DFT results

Q: What does rev-vdW-DF2 give for trigonal Sn3PtSe8 (tin platinum selenide) (P-3m1) (biaxially strained by -0.8% in the (0001) plane)?
A: The energy relative to the unstrained structure is 1.184 meV atom⁻¹ and the direction-averaged in-plane stress σip (positive for tension) is -0.967 GPa.

Q: What does PBE+D3(BJ) give for monoclinic HfPtSe4 (hafnium platinum selenide) (P2/m) (biaxially strained by -1.5% in the (100) plane)?
A: The lattice constant a is 5.956 Å, the lattice parameter b is 3.687 Å, the c is 6.020 Å, the mass density is 8.668 g/cm³, the mean nearest-neighbour (NN) spacing is 2.571 Å and the minimum distance from Hf to its nearest neighbors is 2.644 Å.

Q: What does DFT-PBEsol give for cubic In2Se (indium selenide) (Pn-3m)?
A: The cell volume per atom is 49.1 A^3/atom.

Task: estimate the DFT-PBE result for tetragonal intermetallic RhCuAl4 (I422) (-2% [110] uniaxial strain).
Answer: lattice constant a 6.004 Å, c 5.085 Å, mass density 4.972 g/cm³, mean nearest-neighbour (NN) spacing 2.567 Å, minimum distance from Rh to its nearest neighbors 2.543 Å and maximum first-shell Rh–neighbour separation r_max 2.597 Å

Q: What does DFT-PBEsol give for orthorhombic Ir3Cd3AlAs (iridium cadmium aluminum arsenide) (Pmm2)?
A: The mass density is 12.17 g/cm³, the mean nearest-neighbour (NN) spacing is 2.627 Å, the lattice constant a is 4.046 Å, the lattice parameter b is 7.209 Å, the c is 4.751 Å and the average distance from the Ir site to its first coordination shell is 2.851 Å.

Q: What does DFT-PBE give for rhombohedral HgMgSeTe (R3m) (remark: doubtful: the gap is so narrow that the bands may be inverted)?
A: The me* is 0.04 m_0.

Task: estimate the PET-OMat-S (machine-learned potential) result for tetragonal HgZnSSe (P4/mmm).
Answer: bulk modulus K 62 GPa

Task: estimate the DFT (LDA) result for rock-salt VH (Fm-3m).
Answer: near-Fermi-level density of states (DOS, window half-width ≈ 0.2 eV) 0.772 states/eV per atom and mean magnitude of the group velocity on the Fermi surface 3.187 10⁵ m/s

Task: estimate the BLYP result for a sheet of Zr2PtSe6 (on the lattice of HfZr2Se6).
Answer: ionization potential (IP) 5.30 eV

Task: estimate the PET-MAD-S 1.6+D3(BJ) (machine-learned potential) result for trigonal Sn2S3Se (P3m1).
Answer: cell volume per atom 23.8 A^3/atom

Task: estimate the DFT-PBE result for monoclinic MgHfO3 (magnesium hafnium oxide) (C2/m) (remark: doubtful).
Answer: ΔHf -3.02 eV per atom

Task: estimate the DFT-PBE result for cubic RuSi (ruthenium silicide) (Fm-3m) (remark: doubtful: it includes the strain energy of another functional's geometry).
Answer: relative energy E_rel (reference: P213 structure) 638.3 meV atom⁻¹

Task: estimate the DFT-PBE result for a free-standing 2D crystal of TiTe2 (titanium telluride).
Answer: softest optical mode frequency at q = 0 (negative if unstable) 92.07 cm^-1

Task: estimate the PET-MAD-S 1.6 (machine-learned potential) result for hexagonal LiAuTe (lithium gold telluride) (P63/mmc).
Answer: ΔHf -0.50 eV per atom

Q: What does DFT-PBEsol give for orthorhombic ZrO2 (zirconium oxide) (Pca21) (-3% (001) biaxial strain, out-of-plane dimension fixed) (remark: doubtful)?
A: The hole effective mass mh* harmonically averaged over directions is 1.450 m_0.

Task: estimate the PBE+D3(BJ) result for monoclinic AgGaSSe (Pm) (biaxially strained by -0.75% in the (010) plane) (remark: doubtful).
Answer: lattice constant a 3.814 Å and maximum first-shell Ag–neighbour separation r_max 2.720 Å

Q: What does EAM (force field) give for Co3Pt (Pm-3m) (at 15 GPa) (remark: without LO-TO splitting)?
A: The highest optical phonon frequency at Γ is 316 cm^-1.

Q: What does DFT-PBE give for a free-standing 2D crystal of SnPtS4 (tin platinum sulfide)?
A: The softest optical mode frequency at q = 0 (negative if unstable) is 99.91 cm^-1.

Q: What does PBE+D3(BJ) give for trigonal Hf2S3Se (P3m1) ([0001]–[11-20] shear strain: +1.12%)?
A: The calculated E_gap is 0.54 eV.

Task: estimate the DFT (r2SCAN) result for hexagonal LaH2F (P6/mmm) (-3% [11-20] uniaxial strain, lateral dimensions fixed).
Answer: energy relative to the unstrained structure 5.616 meV atom⁻¹ and uniaxial tensile stress (negative in compression) -3.497 GPa

Task: estimate the DFT-PBE result for monoclinic Si5GeP8 (Pm).
Answer: average distance from the P site to its 3 nearest neighbors 2.281 Å

Q: What does rev-vdW-DF2 give for rhombohedral Hf4ZrN5 (hafnium zirconium nitride) (R-3m) (external pressure of 9 GPa)?
A: The calculated E_gap is 0.00 eV.

Task: estimate the DFT-PBE result for MgZnO2 (R-3m) (on the lattice of MgMnO2) (remark: without LO-TO splitting).
Answer: highest optical phonon frequency at Γ 488 cm^-1

Task: estimate the DFT-PBE result for lonsdaleite Si.
Answer: modulus of rigidity (Hill average) 61.44 GPa, Young's modulus (Voigt–Reuss–Hill average) 149.8 GPa, elastic stiffness coefficient c11 181.0 GPa, elastic stiffness coefficient c12 48.91 GPa and elastic stiffness coefficient c13 33.62 GPa
In experiments on Si (Fd-3m), the shear modulus is 68.1 GPa (isotropic-solid value) and the Young's modulus is 160 GPa (298 K).